DFT results

formula, system, method, remark, free energy rise between the two structures that determine the ωB97M-V barrier (25 °C) [kJ/mol]
aqueous cleavage of the Si-O bond of Si(OH)2(O⁻)-OSiH3 (a cluster model of SiO2 in an alkali) by HF2⁻, "with 3 extra explicit water molecules and 1 M etchant, via an associative route", B3LYP-D4/C-PCM, this method missed its lab check; continuum solvation is poor at so high a charge, 77.7
the aqueous cleavage of the Si-C bond of SiF3-CH3 (a cluster model of a low-k organosilicate) by OH⁻, "4 further explicit waters, etchant at 1 mol/L, associative path", B3LYP-D4/C-PCM, this method missed its lab check, 151.7
"GeH(GeH3)2–OH + H3PO4 reaction in water (Ge–O cleavage, cluster model of Ge)", "with 3 extra explicit water molecules and 1 M etchant, via an associative route", B3LYP-D4/C-PCM, "this method missed its lab check; rough, as its top isn't a saddle", 42.7
combined attack of HF and H3O⁺ on an Y(OH)2(H2O)-OY(OH)2(H2O) cluster representing Y2O3 with Y–O bond rupture in aqueous medium, "3 extra explicit H2O, [preassociated etchant] = 1 M, via initial coordination of the entering group to the metal", B3LYP-D4/C-PCM, "this method missed its lab check; rough, as its top isn't a saddle; the metal has fewer neighbors than in many solids, so may react far more easily than its film; the metal may hold too few waters; ωB97M-V's barriers on metals are below measured ones; forms with a further bridge, which can be much lower, were left out", 23.3
wet-etch step in which aqueous OH⁻ cleaves SiH3-Cl at the Si-Cl bond, "explicit solvation by 3 extra waters, 1 molar etchant, direct channel, not via an adduct", B3LYP-D4/C-PCM, "this method missed its lab check; rough, as its top isn't a saddle", 35.4
"the aqueous cleavage of the Zn-O bond of Zn(OH)(H2O)2-OZn(OH)(H2O)2 (a cluster model of an oxide of In, Ga, Zn or Sn, such as IGZO or ITO) by two HF", "3 further explicit waters, etchant at 1 mol/L, its parts already together, a path on which the metal first binds the new group", B3LYP-D4/C-PCM, "this method missed its lab check; the metal has fewer neighbors than in many solids, so may react far more easily than its film; the metal may hold too few waters; ωB97M-V's barriers on metals are below measured ones; forms with a further bridge, which can be much lower, were left out", 40.6
the aqueous cleavage of the Nb-N bond of NbO(OH)2-NHNbO(OH)2 (a cluster model of the oxidised surface of a nitride of Nb) by HF with H3O⁺, "3 further explicit waters, etchant at 1 mol/L, its parts already together, a path on which the metal first binds the new group", B3LYP-D4/C-PCM, "this method missed its lab check; the metal has fewer neighbors than in many solids, so may react far more easily than its film; the metal may hold too few waters; ωB97M-V's barriers on metals are below measured ones; forms with a further bridge, which can be much lower, were left out", 36.6
"Ga(OH)2(H2O)-PH2 + Br2 reaction in water (Ga–P bond oxidation, cluster model of GaP)", multistep oxidation in 1 M etchant with 3 extra explicit solvent waters, B3LYP-D4/C-PCM, "this method missed its lab check; rough, as its top isn't a saddle; the metal has fewer neighbors than in many solids, so may react far more easily than its film; the metal may hold too few waters; ωB97M-V's barriers on metals are below measured ones", -1.7
the aqueous cleavage of the Si-Si bond of SiH2(OH)-Si(SiH3)(GeH3)2 (a cluster model of SiGe) by F⁻, "3 further explicit waters, etchant at 1 mol/L, associative path", B3LYP-D4/C-PCM, this method missed its lab check, 75.7
the aqueous cleavage of the Si-N bond of Si(OH)3-NHSiH3 (a cluster model of silicon nitride) by HO2⁻ (keeping its O-O bond), "3 further explicit waters, etchant at 1 mol/L, associative path", B3LYP-D4/C-PCM, this method missed its lab check; ωB97M-V's Si-N barriers are far below those from measured etch rates, 68.3
"reaction Ti(OH)3-OTi(OH)3 + HO2⁻ (aq, Ti-O cleavage, anion O-O bond kept, TiO2 cluster model)", "3 added explicit waters, c(etchant) = 1 mol/L, via initial addition of the new group to the metal", B3LYP-D4/C-PCM, "this method missed its lab check; the metal has fewer neighbors than in many solids, so may react far more easily than its film; the metal may hold too few waters; ωB97M-V's barriers on metals are below measured ones; forms with a further bridge, which can be much lower, were left out", 52.0
Si-Si scission by HF(aq) (Si model cluster: SiH2(SiH3)-SiH3), "no further explicit waters, etchant at 1 mol/L, direct path with no adduct", B3LYP-D4/C-PCM, this method missed its lab check, 183.3